First-principles data

ZrV₃S₅Te₃ (space group #156) was studied in SCAN+rVV10, where its magnetization M equals 0.3 μB per atom.
CrCo₈ (space group #139) (uniaxial strain ε = +0.8% along [100]) was studied in r²SCAN (remark: doubtful), where its magnetization M equals 1.4 μB per atom.
FeGaIn (space group Pmmm) (on the lattice of FeGaAl) was studied in r²SCAN, where its magnetization M equals 0.5 μB per atom.
Within r²SCAN, NaMnSb₂ (space group #129) is found to have a magnetization M of 0.0 μB per atom.
Sc₃Fe₂RuSi₃ (space group #38) (under biaxial strain of -1.2% in the (001) plane) was studied in GGA-PBEsol, where its magnetization M equals 0.1 μB per atom.
Within GGA-PBEsol, U2PtC2 (space group I4/mmm) is found to have a magnetization M of 0.5 μB per atom.
Within LDA, FePdSb (space group P4/nmm) (spins parallel) is found to have a magnetization M of 0.6 μB per atom.
Within LDA, CrRh3 (space group Pm-3m) (spins tetrahedral) is found to have a magnetization M of 0.0 μB per atom.